First-principles data

alpha-quartz SiO2, substitutional As impurity at the Si site neighboring a substitutional Ge impurity at the Si site, charge 0, spin 1/2, about C1 symmetry, nucleus: Ge with 4 O at 1.71 to 1.75 Å, part of the defect, 3.0 Å from the atom with the most spin by HSE06 hybrid DFT (remark: this charge is never the stable one; the isotropic part lacks core polarization) -> ⁷³Ge Fermi contact hyperfine interaction 9.00 MHz, uniaxial part (A∥ − A_iso)/2 of the Ge-73 hyperfine tensor 0.33 MHz
zinc-blende Si0.5Ge0.5, substitutional Cu impurity at the Si site, an ordered alloy, charge -2, spin 1/2, about Cs symmetry, nucleus: Ge with 1 Cu at 2.36 Å and 3 Si at 2.38 to 2.41 Å, with the most spin by PBEsol on HSE06 geometries (remark: the isotropic part lacks core polarization) -> ⁷³Ge Fermi contact hyperfine interaction -65.7 MHz, uniaxial part (A∥ − A_iso)/2 of the Ge-73 hyperfine tensor -7.35 MHz
Si, Ge at a substitutional site neighboring Zn at a substitutional site, charge +1, spin 3/2, about C3v symmetry, nucleus: Ge with 3 Si at 2.39 Å and 1 Zn at 2.49 Å, part of the defect, 2.49 Å from the atom with the most spin by DD-PBE0 on HSE06 geometries (remark: the ground state is unsure; probably depends on the cell's size; sensitive to the k-mesh; the isotropic part lacks core polarization) -> ⁷³Ge Fermi contact hyperfine interaction -5.82 MHz, uniaxial part (A∥ − A_iso)/2 of the Ge-73 hyperfine tensor -3.87 MHz
diamond-cubic Ge in Fd-3m, B on Ge's site next to a vacancy of Ge, at the measured lattice, charge 0, spin 1/2, about Cs symmetry, nucleus: Ge with 4 Ge at 2.45 to 2.48 Å, 5.95 Å from the atom with the most spin, mean of 2 alike by PBEsol on HSE06 geometries (remark: sensitive to the k-mesh; rough, as it's sensitive to the k-mesh; the isotropic part lacks core polarization) -> ⁷³Ge Fermi contact hyperfine interaction -15.6 MHz, uniaxial part (A∥ − A_iso)/2 of the Ge-73 hyperfine tensor -1.00 MHz
AlN, substitutional Ge impurity at the Al site, charge 0, spin 1/2, about Cs symmetry, nucleus: Ge with 4 N at 1.97 to 2.00 Å, part of the defect and with the most spin by DD-PBE0 on HSE06 geometries (remark: this charge is never the stable one; the isotropic part lacks core polarization) -> ⁷³Ge Fermi contact hyperfine interaction -589 MHz, uniaxial part (A∥ − A_iso)/2 of the Ge-73 hyperfine tensor -7.94 MHz
α-quartz GeO2 in P3121, N on O's site, charge +1, spin 1, about C1 symmetry, nucleus: Ge with 3 O at 1.71 to 1.72 Å and 1 N at 1.95 Å, 1.95 Å from the atom with the most spin by PBEsol on HSE06 geometries (remark: a lower, rearranged state exists; the isotropic part lacks core polarization) -> ⁷³Ge Fermi contact hyperfine interaction 8.00 MHz, uniaxial part (A∥ − A_iso)/2 of the Ge-73 hyperfine tensor 0.23 MHz
anatase TiO2 in I41/amd, Ge on Ti's site, charge +1, spin 1/2, about Cs symmetry, nucleus: Ge with 6 O at 1.83 to 1.97 Å, part of the defect, 1.97 Å from the atom with the most spin by r2SCAN on HSE06 geometries (remark: the isotropic part lacks core polarization) -> ⁷³Ge Fermi contact hyperfine interaction 6.87 MHz, uniaxial part (A∥ − A_iso)/2 of the Ge-73 hyperfine tensor 0.27 MHz
4H-SiC in P6_3mc, substitutional Ge impurity at the Si site neighboring a H interstitial defect, 4H polytype, charge 0, spin 1/2, on the quasi-cubic site of Si, about Cs symmetry, nucleus: Ge with 4 C at 1.95 to 1.96 Å, part of the defect, 2.5 Å from the atom with the most spin by r2SCAN on HSE06 geometries (remark: this charge is never the stable one; the isotropic part lacks core polarization) -> ⁷³Ge Fermi contact hyperfine interaction -6.00 MHz, uniaxial part (A∥ − A_iso)/2 of the Ge-73 hyperfine tensor -0.39 MHz
β-Si3N4 in P63/m, C on N's site next to Ge on Si's site, charge 0, spin 1/2, on the N site with 3 Si at a mean 1.73 Å, about Cs symmetry, nucleus: Ge with 3 N at 1.82 Å and 1 C at 1.86 Å, part of the defect, 1.86 Å from the atom with the most spin by r2SCAN on HSE06 geometries (remark: the isotropic part lacks core polarization) -> ⁷³Ge Fermi contact hyperfine interaction 21.0 MHz, uniaxial part (A∥ − A_iso)/2 of the Ge-73 hyperfine tensor -0.75 MHz